DFT results

With DFT (LDA), we obtain for perovskite SrTiO3 with 2 Gd for Sr and 1 Sr vacancy in 8 formula units (lowest arrangement found, stress-free, space group Pmm2, pseudocubic axes a ≤ b ≤ c) (remark: not checked against measurements; omits the quantum motion that keeps real SrTiO3 non-polar; includes local shifts around the defects) a mean polar displacement of Ti along a of 0.000 Å, a mean polar displacement of Ti along b of 0.000 Å and a mean polar displacement of Ti along c of 0.161 Å.
With DFT (LDA), we obtain for the anatase polymorph of TiO$_{2}$ with 2 Ga and 1 Mo incorporated substitutionally at Ti sites for every 8 formula units (lowest arrangement found, stress-free, space group Cm, the ideal anatase cell's axes a ≤ b) (remark: not checked against measurements; includes local shifts around the defects) a mean polar displacement of Ti along a of 0.000 Å, a mean polar displacement of Ti along b of 0.008 Å, a mean polar displacement of Ti along c of 0.023 Å and an ionic polarization from formal charges of 2.0 μC/cm².
Calculations on the anatase polymorph of TiO$_{2}$ with 1 O-site vacancy and substitution of 2 Ti by In per 12 formula units (lowest arrangement found, stress-free, space group P1, the ideal anatase cell's axes a ≤ b) with r2SCAN+rVV10 (remark: not checked against measurements; includes local shifts around the defects) yield a mean polar displacement of Ti along a of 0.007 Å, a mean polar displacement of Ti along b of 0.003 Å, a mean polar displacement of Ti along c of 0.013 Å and an ionic polarization from formal charges of 2.9 μC/cm².
Calculations on rutile TiO2 ((100) film strained 50% of the way to the lattice of MoO2, space group C2, the ideal rutile cell's axes) with DFT (PBEsol) (remark: not checked against measurements; its symmetry isn't settled; undoped rutile TiO2 comes out much too soft) yield a mean polar displacement of Ti along a of 0.000 Å, a mean polar displacement of Ti along b of 0.000 Å, a mean polar displacement of Ti along c of 0.000 Å and an ionic polarization from formal charges of 0.1 μC/cm².
With DFT (PBEsol), we obtain for In/Cl co-substituted anatase TiO$_{2}$ with 2 In on the Ti sublattice and 2 Cl on the O sublattice per 8 f.u. (lowest arrangement found, stress-free, space group Cm, the ideal anatase cell's axes a ≤ b) (remark: not checked against measurements; the anatase cell is probably only metastable; includes local shifts around the defects) a mean polar displacement of Ti along a of 0.000 Å, a mean polar displacement of Ti along b of 0.256 Å, a mean polar displacement of Ti along c of 0.026 Å and an ionic polarization from formal charges of 28.5 μC/cm².
Calculations on Hf-substituted anatase TiO$_{2}$ (4 Hf on Ti sites per 8 formula units) (one quasi-random cell, stress-free, space group P21, the ideal anatase cell's axes a ≤ b) with DFT (PBEsol) (remark: not checked against measurements; includes local shifts around the defects) yield a mean polar displacement of Ti along a of 0.034 Å, a mean polar displacement of Ti along b of 0.034 Å and a mean polar displacement of Ti along c of 0.000 Å.
Calculations on a rutile cell of 8 TiO$_{2}$ formula units with 2 Ti replaced with Al and 1 O atom removed (lowest arrangement found, (100) film at -2% biaxial strain, space group P1, the ideal rutile cell's axes) with DFT (LDA) (remark: not checked against measurements; undoped rutile TiO2 comes out much too soft; includes local shifts around the defects) yield a mean polar displacement of Ti along a of 0.030 Å, a mean polar displacement of Ti along b of 0.025 Å, a mean polar displacement of Ti along c of 0.035 Å and an ionic polarization from formal charges of 9.9 μC/cm².
Calculations on a rutile cell of 12 TiO$_{2}$ formula units with 2 Ti replaced with Al and 1 O atom removed (one quasi-random cell, stress-free, space group P1, the ideal rutile cell's axes a ≤ b) with DFT (PBEsol) (remark: not checked against measurements; undoped rutile TiO2 comes out much too soft; includes local shifts around the defects) yield a mean polar displacement of Ti along a of 0.010 Å, a mean polar displacement of Ti along b of 0.011 Å and a mean polar displacement of Ti along c of 0.031 Å.
Calculations on the perovskite phase of PbTiO$_{3}$ ((001) film at -3% biaxial strain, space group P4mm, pseudocubic axes a ≤ b) with DFT (PBEsol) (remark: not checked against measurements; functionals give different forms of the perovskite cell) yield a mean polar displacement of Ti along a of 0.000 Å, a mean polar displacement of Ti along b of 0.000 Å and a mean polar displacement of Ti along c of 0.358 Å.
Calculations on the rutile polymorph of TiO$_{2}$ ((101) film strained 50% of the way to the lattice of SnO2, space group P1, the ideal rutile cell's axes) with r2SCAN+rVV10 (remark: not checked against measurements; its symmetry isn't settled; undoped rutile TiO2 comes out much too soft) yield a mean polar displacement of Ti along a of 0.001 Å, a mean polar displacement of Ti along b of 0.000 Å, a mean polar displacement of Ti along c of 0.001 Å and an ionic polarization from formal charges of 0.3 μC/cm².
With r2SCAN+rVV10, we obtain for (Dy, Ta) co-doped rutile TiO$_{2}$ with 1 Dy and 1 Ta on Ti sites in 8 formula units (lowest arrangement found, stress-free, space group Cm, the ideal rutile cell's axes a ≤ b) (remark: not checked against measurements; undoped rutile TiO2 comes out much too soft; includes local shifts around the defects) a mean polar displacement of Ti along a of 0.033 Å, a mean polar displacement of Ti along b of 0.033 Å and a mean polar displacement of Ti along c of 0.009 Å.
Calculations on a rutile cell of 16 TiO$_{2}$ formula units with 1 Ti replaced with Mg and 2 H inserted interstitially (lowest arrangement found, stress-free, space group P1, the ideal rutile cell's axes a ≤ b) with DFT (PBEsol) (remark: not checked against measurements; the rutile cell can't hold a distortion that may lower it; functionals disagree on whether it's polar; undoped rutile TiO2 comes out much too soft; includes local shifts around the defects) yield a mean polar displacement of Ti along a of 0.000 Å, a mean polar displacement of Ti along b of 0.001 Å and a mean polar displacement of Ti along c of 0.007 Å.
Calculations on the perovskite phase of BaTiO$_{3}$ ((111) film at -2% biaxial strain, space group R3m, pseudocubic axes a ≤ b ≤ c) with DFT (LDA) (remark: not checked against measurements) yield a mean polar displacement of Ti along a of 0.051 Å, a mean polar displacement of Ti along b of 0.051 Å and a mean polar displacement of Ti along c of 0.048 Å.
Calculations on rutile TiO2 with 1 Ca for Ti and 2 F for O in 16 formula units (lowest arrangement found, stress-free, space group P1, the ideal rutile cell's axes a ≤ b) with r2SCAN+rVV10 (remark: not checked against measurements; the rutile cell can't hold a distortion that may lower it; undoped rutile TiO2 comes out much too soft; includes local shifts around the defects) yield a mean polar displacement of Ti along a of 0.009 Å, a mean polar displacement of Ti along b of 0.017 Å and a mean polar displacement of Ti along c of 0.005 Å.
With r2SCAN+rVV10, we obtain for a (101) superlattice of rutile TiO2 and ZrO2 (1 and 1 cation planes in turn, stress-free, space group Pc, the ideal rutile cell's axes) (remark: not checked against measurements; undoped rutile TiO2 comes out much too soft) a mean polar displacement of Ti along a of 0.131 Å, a mean polar displacement of Ti along b of 0.000 Å and a mean polar displacement of Ti along c of 0.073 Å.
Calculations on (Y, Al) co-substituted perovskite SrTiO$_{3}$ (2 Y on Sr sites and 2 Al on Ti sites per 8 formula units) (one quasi-random cell, stress-free, space group P1, pseudocubic axes a ≤ b ≤ c) with DFT (PBEsol) (remark: not checked against measurements; omits the quantum motion that keeps real SrTiO3 non-polar; includes local shifts around the defects) yield a mean polar displacement of Ti along a of 0.015 Å, a mean polar displacement of Ti along b of 0.035 Å and a mean polar displacement of Ti along c of 0.062 Å.